Task: estimate the HSE result for a neutral phosphorus-on-sulfur antisite defect (PS) (site 2 of 3) in P2S6Ti (Fdd2) (calculated in a cell of 36 atoms).
Answer: calculated E_LUMO − E_HOMO 1.561 eV, total spin magnetic moment of the cell 1 μ_B and largest local spin magnetic moment μ_spin 0.330 μ_B

Task: estimate the rev-vdW-DF2 result for a sheet of Mo2S3Se (C2/m) (number of layers: 2).
Answer: EA 4.65 eV

Task: estimate the GFN1-xTB (tight binding) result for C6Si5Sn (Cm) (remark: doubtful).
Answer: directional harmonic mean hole mass ⟨1/m_h*⟩⁻¹ 0.903 m_e

Q: What does LDA give for an arsenic dopant on a selenium site (AsSe) (site 7 of 7) in Pt3S3Se7Zr2 (P3m1) (14.3% As substitution)?
A: The mean density of states in a window of roughly ±0.4 eV centred on E_F is 0.243 states/eV per atom.

Q: What does GGA-PBEsol give for Pt2Si3C3Sn2 (P3m1)?
A: The mean density of states in a window of roughly ±0.4 eV centred on E_F is 0.260 states/eV per atom.

Q: What does PBE+D3(BJ) give for a sheet of GaIn5S2Se4 (Cm) (number of layers: 2) (remark: doubtful)?
A: The ionisation energy is 5.79 eV.

Q: What does revPBE give for a sheet of Br3Cl3Cr2 (remark: doubtful: it includes the strain energy of another functional's geometry)?
A: The enthalpy of mixing from the two-dimensional end members CrBr3 and CrCl3 of the same structure type is 3.518 meV/atom.

Q: What does PET-OMat-S (machine-learned potential) give for the (010) orthorhombic ruthenium ditelluride surface (6.4 Å slab)?
A: The surface energy is 0.83 J/m^2.

Task: estimate the PBE+D3(BJ) result for an arsenic dopant on a selenium site (AsSe) in SSeSn (P63mc) (1 in every 8, with +0.75% equibiaxial strain parallel to (0001) in the ordered crystal's frame).
Answer: ΔE_sub 1.64 eV

Q: What does r²SCAN give for the (110) H6Na2Pt surface (Fm-3m) (10.2 Å slab)?
A: The surface energy is 0.31 J/m^2.

Q: What does GGA-PBEsol give for a sheet of HfSeSn2Te5?
A: The average nearest-neighbor distance ⟨d_NN⟩ is 2.821 angstrom, the vertical height h between the lowest and highest atoms is 3.974 angstrom, the length of lattice vector a is 3.847 angstrom, the lattice parameter b is 21.38 angstrom and the mean Te–neighbor distance (3 nearest neighbors) is 2.923 angstrom.

Task: estimate the GGA-PBEsol result for the (11-20) surface of HfTi2 (P-6m2) (7.0 Å film).
Answer: surface energy 2.18 J/m^2

Task: estimate the r2SCAN+rVV10 result for a sheet of MoNbS4 (remark: doubtful).
Answer: mean density of states in a window of roughly ±0.4 eV centred on E_F 0.429 states/eV per atom

Q: What does WC give for the (111) fluorite-type PtSn2 surface (Fm-3m) (14.9 Å slab)?
A: The surface energy is 0.73 J/m^2.

Q: What does LDA give for a neutral copper-on-indium antisite defect (CuIn) in CuGeInSe4 (I-4) (vs. pure elements, 35 atoms/cell) (remark: doubtful: it includes the strain energy of another functional's geometry)?
A: The defect formation enthalpy ΔH_f is 2.23 eV.

Q: What does GGA-PBE give for the (110) L10 FeNi surface (P4/mmm) (8.7 Å slab)?
A: The workfunction is 4.26 eV.